Computed values

Within PBE0-D3(BJ) on r2SCAN+rVV10 geometries, the reaction Si-O + HCl → Si-Cl + H-O of one molecule with one Si-O bond in densified amorphous SiO2 (at one 1.62 Å bond picked as typical, with the attacked Si bonded to 4 O, and the leaving O to 2 Si at an angle of 139° to the bond) (remark: not checked against measurements; the glass is a bond-switching model) is found to have a pre-reactive complex energy relative to the separated reactants (free molecule and empty glass) of 0.75 eV. The reaction C-C + HBr → C-Br + H-C of one molecule with one C-C bond in amorphous carbon hydrogenated to 36 at.% H (model composition C96H54) (selected typical bond: 1.58 Å, target C coordination: 2 H and 2 C, leaving C coordination: 1 H and 3 C, angles to the bond at the leaving atom: 101°, 106°, 113°) was studied in r2SCAN+rVV10 (remark: not checked against measurements; the glass is a bond-switching model), where its pre-reactive complex energy relative to the separated reactants (free molecule and empty glass) equals 0.77 eV. The reaction Si-O + CH3OH → Si-OCH3 + H-O of one molecule with one Si-O bond in amorphous HfSiO4 network (for one 1.6 Å Si–O bond chosen for a low-energy transition state, attacked Si bonded to 4 O, leaving O bonded to 1 Si and 1 Hf with a bond angle of 151°) was studied in rev-vdW-DF2 on r2SCAN+rVV10 geometries (remark: not checked against measurements; a learned potential made the glass; other bonds change too; the search is unsure in glasses with a metal), where its pre-reactive complex energy relative to the separated reactants (free molecule and empty glass) equals -0.89 eV. The reaction Sr-O + NH3 → Sr-NH2 + H-O of one molecule with one Sr-O bond in amorphous SrTiO3 (at one 2.54 Å bond picked for a low transition state, with the attacked Sr bonded to 6 O, and the leaving O to 1 Ti and 3 Sr at angles of 98°, 109° and 133° to the bond) was studied in rev-vdW-DF2 on r2SCAN+rVV10 geometries (remark: not checked against measurements; a learned potential made the glass; other bonds change too; the search is unsure in glasses with a metal), where its pre-reactive complex energy relative to the separated reactants (free molecule and empty glass) equals -0.19 eV. The reaction Ta-O + HBr → Ta-Br + H-O of one molecule with one Ta-O bond in amorphous Ta2O5 network (one 1.9 Å bond screened for low saddle-point and product energies, nearest neighbours 5 O for the attacked Ta and 2 Ta for the leaving O, whose bond angle is 147°) was studied in r2SCAN on r2SCAN+rVV10 geometries (remark: not checked against measurements; a learned potential made the glass; the search is unsure in glasses with a metal), where its pre-reactive complex energy relative to the separated reactants (free molecule and empty glass) equals 0.81 eV. Within r2SCAN+rVV10, the reaction Se-Se + H2O → Se-OH + H-Se of one molecule with one Se-Se bond in amorphous As2Se3 network (at one 2.36 Å bond picked for a low product, with the attacked Se bonded to 1 Se and 1 As, and the leaving Se to 1 Se and 1 As at an angle of 108° to the bond) (remark: not checked against measurements; a learned potential made the glass) is found to have a pre-reactive complex energy relative to the separated reactants (free molecule and empty glass) of -0.52 eV. Within r2SCAN on r2SCAN+rVV10 geometries, the reaction W-O + H2S → W-SH + H-O of one molecule with one W-O bond in amorphous WO3 network (at one 1.7 Å bond picked for a low product, with the attacked W bonded to 4 O, and the leaving O to 1 W) (remark: not checked against measurements; a learned potential made the glass; other bonds change too; its cells are open ones, with large voids; the search is unsure in glasses with a metal) is found to have a pre-reactive complex energy relative to the separated reactants (free molecule and empty glass) of -0.12 eV. The reaction Ge-Se + H2S → Ge-SH + H-Se of one molecule with one Ge-Se bond in amorphous GeSe2 network (at one 2.39 Å bond picked as typical, with the attacked Ge bonded to 4 Se, and the leaving Se to 1 Se and 1 Ge at an angle of 102° to the bond) was studied in r2SCAN+rVV10 (remark: not checked against measurements; a learned potential made the glass; includes a lasting rearrangement of the glass), where its pre-reactive complex energy relative to the separated reactants (free molecule and empty glass) equals 0.74 eV. Within PBE0-D3(BJ) on r2SCAN+rVV10 geometries, the reaction P=O + H2 → P(H)-OH of one molecule with one P=O bond in B/P co-doped amorphous silica (3 B and 2 P per 14 Si, Si28B6P4O75 supercell) (at one 1.46 Å bond picked for a low transition state, with the attacked P bonded to O at 1.46, O at 1.56, O at 1.57 and O at 1.58 Å, and the double bond's O to 1 P) (remark: not checked against measurements; the glass is a bond-switching model) is found to have a pre-reactive complex energy relative to the separated reactants (free molecule and empty glass) of 0.18 eV. The reaction Si-O + H2S → Si-SH + H-O of one molecule with one Si-O bond in P-doped amorphous SiO2 (PSG) with eight Si atoms for every P atom (simulation cell Si32P4O74) (attack on the Si of an SiO4 unit at one 1.62 Å bond chosen for a low saddle point, leaving O shared by 2 Si with a bridging angle of 132°) was studied in r2SCAN+rVV10 (remark: not checked against measurements; the glass is a bond-switching model), where its pre-reactive complex energy relative to the separated reactants (free molecule and empty glass) equals -0.22 eV. The reaction Ge-S + H2S → Ge-SH + H-S of one molecule with one Ge-S bond in amorphous GeS2 (at one 2.14 Å bond picked for a low transition state, with the attacked Ge bonded to 3 S, and the leaving S to 2 Ge at an angle of 100° to the bond) was studied in PBE0-D3(BJ) on r2SCAN+rVV10 geometries (remark: not checked against measurements; a learned potential made the glass), where its pre-reactive complex energy relative to the separated reactants (free molecule and empty glass) equals -1.22 eV. Within r2SCAN+rVV10, the reaction Si-Si + NH3 → Si-NH2 + H-Si of one molecule with one Si-Si bond in amorphous SiO_x network with stoichiometry x = 1.75 (represented by Si40O70) (selected typical bond: 2.32 Å, target Si coordination: 3 O and 1 Si, leaving Si coordination: 2 O and 2 Si, angles to the bond at the leaving atom: 106°, 106°, 117°) (remark: not checked against measurements; the glass is a bond-switching model; other bonds change too) is found to have a pre-reactive complex energy relative to the separated reactants (free molecule and empty glass) of -0.17 eV.